Simulation summary

At the HSE06 hybrid DFT level, vanadium incorporated on the aluminum sublattice in corundum (Al2O3) (charge +1, spin 1/2, about C1 symmetry, nucleus: O with 3 Al at 1.87 to 2.00 Å and 1 V at 1.91 Å, 1.91 Å from the atom with the most spin) shows an a_iso(¹⁷O) of 1.47 MHz, a ¹⁷O anisotropic HFCC A_aniso (A∥ = A_iso + 2A_aniso) of -6.09 MHz, a ¹⁷O CQ of 2.96 MHz, a η_EFG of 0.65, a site spin magnetisation (Voronoi-cell integration) of 0.027 electrons and a p-projected spin magnetization within the atom's PAW sphere of 0.012 electrons.
According to PBEsol on HSE06 geometries, Ti on Hf's site next to a vacancy of O in HfO2 in Pca21 (charge -1, spin 1/2, on the O site with 4 Hf at a mean 2.18 Å, about C1 symmetry, nucleus: O with 3 Hf at 2.09 to 2.25 Å and 1 Ti at 2.13 Å, 2.13 Å from the atom with the most spin) (remark: the electron may be partly the host's own) has an a_iso(¹⁷O) of 1.90 MHz, a ¹⁷O anisotropic HFCC A_aniso (A∥ = A_iso + 2A_aniso) of -2.42 MHz, a ¹⁷O CQ of -1.14 MHz and a site spin magnetisation (Voronoi-cell integration) of 0.028 electrons.
According to PBEsol on HSE06 geometries, the Os(Mg) defect in B1 MgO (charge +2, spin 1, about D4h symmetry, nucleus: O with 1 Os at 1.98 Å and 5 Mg at 2.17 to 2.30 Å, 1.98 Å from the atom with the most spin, mean of 2 alike) has an a_iso(¹⁷O) of -1.72 MHz, a ¹⁷O anisotropic HFCC A_aniso (A∥ = A_iso + 2A_aniso) of 6.42 MHz, a ¹⁷O CQ of -3.10 MHz and a site spin magnetisation (Voronoi-cell integration) of 0.166 electrons.
According to r²SCAN on HSE06 geometries, the Nb(Zr)-C(O) associate in monoclinic ZrO2 (charge 0, spin 1/2, on the O site with 4 Zr at a mean 2.21 Å, about C1 symmetry, nucleus: O with 1 Nb at 2.03 Å and 2 Zr at 2.10 to 2.16 Å, 2.74 Å from the atom with the most spin) (remark: this charge is never the stable one; in a test radical the isotropic part was over 25% off the all-electron value) has an a_iso(¹⁷O) of -7.20 MHz and a ¹⁷O anisotropic HFCC A_aniso (A∥ = A_iso + 2A_aniso) of -3.04 MHz.
According to HSE06 hybrid DFT, F on O's site next to N on O's site in HfZrO4 in Pc (polar orthorhombic phase, Hf and Zr in alternate (001) planes, charge -1, spin 1/2, on the O site with 1 Hf and 2 Zr at a mean 2.11 Å and the O site with 2 Hf and 2 Zr at a mean 2.19 Å, about C1 symmetry, nucleus: O with 2 Hf at 2.13 to 2.18 Å and 2 Zr at 2.14 to 2.18 Å, 2.18 Å from the atom with the most spin) has an a_iso(¹⁷O) of -2.08 MHz, a ¹⁷O anisotropic HFCC A_aniso (A∥ = A_iso + 2A_aniso) of -6.57 MHz, a ¹⁷O CQ of -0.79 MHz, a η_EFG of 0.68, a site spin magnetisation (Voronoi-cell integration) of 0.080 electrons and a p-projected spin magnetization within the atom's PAW sphere of 0.019 electrons.
According to DD-PBE0 on HSE06 geometries, Li on Ga's site next to a vacancy of O in beta-Ga2O3 in C2/m (charge -1, spin 1/2, on the O site with 3 Ga at a mean 1.91 Å and the Ga site with 6 O at a mean 2.00 Å, about C1 symmetry, nucleus: O with 3 Ga at 1.83 to 1.95 Å, 3.26 Å from the atom with the most spin) (remark: this charge is never the stable one) has an a_iso(¹⁷O) of -12.3 MHz, a ¹⁷O anisotropic HFCC A_aniso (A∥ = A_iso + 2A_aniso) of -2.28 MHz, a ¹⁷O CQ of 5.05 MHz and a site spin magnetisation (Voronoi-cell integration) of 0.025 electrons.
According to HSE06 hybrid DFT, the Cu(Hf) defect in hafnon (HfSiO4) (charge -2, spin 1/2, about C2v symmetry, nucleus: O with 1 Si at 1.63 Å and 2 Hf at 2.10 to 2.31 Å, 4.52 Å from the atom with the most spin, mean of 2 alike) has an a_iso(¹⁷O) of -1.73 MHz, a ¹⁷O anisotropic HFCC A_aniso (A∥ = A_iso + 2A_aniso) of -0.60 MHz, a ¹⁷O CQ of -2.99 MHz, a η_EFG of 0.74, a site spin magnetisation (Voronoi-cell integration) of 0.003 electrons and a p-projected spin magnetization within the atom's PAW sphere of 0.002 electrons.
According to PBEsol on HSE06 geometries, the V(Ge)-Si(Ge) associate in rutile GeO2 (charge -2, spin 1, about C1 symmetry, nucleus: O with 3 Ge at 1.88 to 1.93 Å, 2.48 Å from the atom with the most spin) has an a_iso(¹⁷O) of -4.23 MHz, a ¹⁷O anisotropic HFCC A_aniso (A∥ = A_iso + 2A_aniso) of -7.38 MHz, a ¹⁷O CQ of 6.47 MHz and a site spin magnetisation (Voronoi-cell integration) of 0.087 electrons.
According to DD-PBE0 on HSE06 geometries, the F(O)-Ag(Zn) associate in wurtzite ZnO in No. 186 (charge +1, spin 1/2, about Cs symmetry, nucleus: O with 4 Zn at 1.94 to 2.04 Å, 3.04 Å from the atom with the most spin) has an a_iso(¹⁷O) of -9.56 MHz, a ¹⁷O anisotropic HFCC A_aniso (A∥ = A_iso + 2A_aniso) of -2.30 MHz, a ¹⁷O CQ of -0.38 MHz and a site spin magnetisation (Voronoi-cell integration) of 0.015 electrons.
At the HSE06 hybrid DFT level, the O(i)-Al(Y) associate in bixbyite Y2O3 (charge +1, spin 1/2, on the Y site with 6 O at a mean 2.28 Å, about C1 symmetry, nucleus: O with 1 O at 1.44 Å, 1 Al at 1.92 Å and 2 Y at 2.51 to 2.67 Å, part of the defect, 2.52 Å from the atom with the most spin) (remark: this charge is never the stable one) shows an a_iso(¹⁷O) of -23.8 MHz, a ¹⁷O anisotropic HFCC A_aniso (A∥ = A_iso + 2A_aniso) of -22.0 MHz, a ¹⁷O CQ of -17.6 MHz, a η_EFG of 0.07, a site spin magnetisation (Voronoi-cell integration) of 0.115 electrons and a Ns↑ − Ns↓ in the atom's PAW sphere of 0.004 electrons.
According to HSE06 hybrid DFT, the Pd(Ti) defect in rutile TiO2 (charge +2, spin 1, about Cs symmetry, nucleus: O with 3 Ti at 1.93 to 2.10 Å, 2.69 Å from the atom with the most spin) (remark: a lower, rearranged state exists) has an a_iso(¹⁷O) of -6.69 MHz, a ¹⁷O anisotropic HFCC A_aniso (A∥ = A_iso + 2A_aniso) of 3.27 MHz, a ¹⁷O CQ of -1.89 MHz, a η_EFG of 0.84, a site spin magnetisation (Voronoi-cell integration) of 0.071 electrons and a Ns↑ − Ns↓ in the atom's PAW sphere of 0.002 electrons.